DFT results

HSE06 with r2SCAN's spin-orbit shift gives a bilayer with InOBr on top of SbI3 a computed Eg(bottom layer) of 2.42 eV and a computed Eg(top layer) of 3.65 eV.
r2SCAN+rVV10 with HSE06 band edges predicts that the pyroxene-type BiGaO3 (001)/hexagonal ZnO (11-20) heterojunction has a VBO (film relative to the substrate) of 0.342 eV and a CBO (film relative to the substrate) of 0.761 eV.
a dielectric-dependent hybrid + SOC predicts that the β-Al0.25In0.25Ga1.5O3–β-Al0.75In0.5Ga0.75O3 heterointerface, coherently strained to (−201)-oriented β-Al0.75In0.5Ga0.75O3 (remark: this method failed a lab check: barrier for holes) has a VBO (first layer relative to the second layer) of -0.104 eV.
r2SCAN+rVV10 predicts that Fm-3m Ir(100) on Fm-3m Au(100) has an interfacial work of separation of 3.46 J m-2, a closest atomic contact across the interface of 2.61 Å and a ΔΦ (film relative to the substrate) of 0.507 eV.
r2SCAN+rVV10 predicts that Cmcm ZrSi2(010) on Fd-3m Bi2Ir2O7(100) has an interfacial work of separation of 4.32 J m-2, a closest atomic contact across the interface of 1.89 Å and a ΔΦ (film relative to the substrate) of 0.0513 eV.
r2SCAN+rVV10 with HSE06 band edges predicts that the wurtz-stannite Cu2ZnSiS4 (010)/orthorhombic MoO3 (100) heterojunction has a VBO (film relative to the substrate) of 2.36 eV and a CBO (film relative to the substrate) of 1.86 eV.
r2SCAN+rVV10 gives tetragonal Sn (100)/monoclinic MoO2 (010), lattice match 3 an interfacial work of separation of 0.826 J m-2, a closest atomic contact across the interface of 2.16 Å and a ΔΦ (film relative to the substrate) of -1.95 eV.
r2SCAN+rVV10 predicts that bcc Na (111)/hexagonal Na3P (10-10), lattice match 3 (remark: this method failed a lab check: work of separation) has an interfacial work of separation of 0.422 J m-2.
r2SCAN+rVV10 with HSE06 band edges predicts that the orthorhombic SrHfO3 (010)/cubic GaAs (100) heterojunction, lattice match 2 has a VBO (film relative to the substrate) of -2.72 eV and a CBO (film relative to the substrate) of 1.72 eV.
r2SCAN with hybrid band edges predicts that GaN covered by a-Al2Zr2O7 (remark: a learned potential made the glass) has a VBO (semiconductor relative to the insulator) of 1.29 eV.
r2SCAN+rVV10 predicts that Pm-3m ScF3(110) on Pm-3m SrTiO3(110), fit 2 has an interfacial work of separation of 2.17 J m-2, a closest atomic contact across the interface of 1.96 Å and an interface dipole of 1.14 eV.
r2SCAN+rVV10 predicts that R-3m RbNdS2(10-14) on P42/mnm SnO2(101) has an interfacial work of separation of 0.933 J m-2, a closest atomic contact across the interface of 2.42 Å and an interface dipole of -1.64 eV.
r2SCAN+rVV10 with HSE06 band edges predicts that the rhombohedral Cs2O (10-14)/cubic SiGe (110) heterojunction has a VBO (film relative to the substrate) of -0.612 eV and a CBO (film relative to the substrate) of 0.647 eV.
r2SCAN+rVV10 with HSE06 band edges predicts that R3m MoS2(0001) on P63/mmc MoTe2(0001), fit 2 has a VBO (film relative to the substrate) of -0.389 eV and a CBO (film relative to the substrate) of -0.187 eV. In the lab, the interface of MoTe2 with MoS2 shows a valence band offset of 0.9 eV (in size, atomically thin van der Waals heterostructure, XPS and UV-Vis absorption) and a conduction band offset of 0.46 eV (in size, atomically thin van der Waals heterostructure, XPS and UV-Vis absorption).
r2SCAN+rVV10 predicts that rhombohedral Al2O3 (0001)/rhombohedral Ga2O3 (0001) has an interfacial work of separation of 3.02 J m-2, a closest atomic contact across the interface of 2.01 Å and an interface dipole of 0.346 eV.
r2SCAN+rVV10 gives fcc Pt (111)/hexagonal LaSeF (0001) a closest atomic contact across the interface of 2.35 Å and an interface dipole of 0.448 eV.
r2SCAN+rVV10 gives hexagonal WN (10-10)/tetragonal CdZnTe2 (001) [zincblende (100)] (remark: this method failed a lab check: work of separation) an interfacial work of separation of 0.377 J m-2.
r2SCAN+rVV10 with HSE06 band edges gives P2/c ZnWO4(110) on R-3m LiCoO2(0001) a VBO (film relative to the substrate) of -1.30 eV and a CBO (film relative to the substrate) of -1.20 eV.
r2SCAN+rVV10 gives Pm-3m TbZn(111) on P-3m1 Cs2PtC2(10-10) (remark: this method failed a lab check: work of separation) an interfacial work of separation of 0.609 J m-2.
r2SCAN+rVV10 predicts that perovskite GdScO3 (100)/tetragonal BaO2 (001) has an interfacial work of separation of 0.787 J m-2, a closest atomic contact across the interface of 2.33 Å and an interface dipole of 0.862 eV.
r2SCAN+rVV10 predicts that cubic CuI (100)/cubic InP (100), lattice match 2 has a closest atomic contact across the interface of 2.19 Å and an interface dipole of 0.136 eV.
r2SCAN+rVV10 with HSE06 band edges predicts that the Os (0001)/ML PtS2 contact (remark: this method failed a lab check: a barrier's change between two contacts, against spectra) has a Schottky barrier to the conduction band of 1.27 eV and a Schottky barrier to the valence band of 1.38 eV.
r2SCAN+rVV10 predicts that hexagonal Pm (0001)/orthorhombic Ru4Si3 (001) has an interfacial work of separation of 3.47 J m-2, a closest atomic contact across the interface of 2.54 Å and a ΔΦ (film relative to the substrate) of -1.24 eV.
r²SCAN predicts that ScTi4N5 (space group C2/m) has a V/N of 9.8 Å³/atom.
r²SCAN predicts that GaN covered by a-Al0.7In0.3O1.5 (remark: a learned potential made the glass) has a density of the insulating layer of 4.17 g/cm³ and an electronic contribution to the insulator's dielectric constant of 3.09.
r2SCAN+rVV10 with HSE06 band edges predicts that Fm-3m PrH2(111) on P-3m1 MgBr2(0001), fit 2 (remark: this method failed a lab check: a barrier's change between two metals on one substrate; 4f levels left out) has a Schottky barrier to the conduction band of 0.153 eV and a Schottky barrier to the valence band of 5.31 eV.
r2SCAN+rVV10 with HSE06 band edges predicts that R-3 ZnTiO3(0001) on P63/mmc WS2(0001) has a VBO (film relative to the substrate) of -0.738 eV and a CBO (film relative to the substrate) of 2.52 eV.
r2SCAN+rVV10 with HSE06 band edges gives a rhombohedral Sb (0001)/rhombohedral MgTiO3 (0001) stack (remark: this method failed a lab check: a barrier's change between two metals on one substrate) a Schottky barrier to the conduction band of 2.76 eV and a Schottky barrier to the valence band of 2.50 eV.
r2SCAN+rVV10 gives cubic BaF2 (110)/hexagonal MoTe2 (0001) an interfacial work of separation of 0.240 J m-2, a closest atomic contact across the interface of 3.45 Å and an interface dipole of -0.341 eV.
r2SCAN+rVV10 gives tetragonal AgGaSe2 (110)/cubic CaSe (100) an interfacial work of separation of 0.509 J m-2, a closest atomic contact across the interface of 2.54 Å and an interface dipole of 1.44 eV.
HSE06 + SOC predicts that the Hg0.6875Zn0.3125S0.1875Se0.8125–CdTe0.1875Se0.8125 heterointerface, coherently strained to (001)-oriented GaSb has a CBO (second layer relative to the first layer) of 0.692 eV, a VBO (first layer relative to the second layer) of 0.139 eV, a computed Eg(first layer) of 0.358 eV and a computed Eg(second layer) of 1.19 eV.
r2SCAN+rVV10 predicts that marcasite-type CuSe2 (010)/orthorhombic Rb2ZnCl4 (010) (remark: this method failed a lab check: work of separation) has an interfacial work of separation of 0.265 J m-2.